DFT results

With r²SCAN, we obtain for KSnAs(10-10) surface in P63mc (thickness t = 3.6 Å) a surface formation energy of 0.44 J/m2.

Calculations on WMoS3Se in P3m1 with PBE+D3(BJ) yield a unit cell dimension a of 3.180 angstrom and a c of 12.26 angstrom.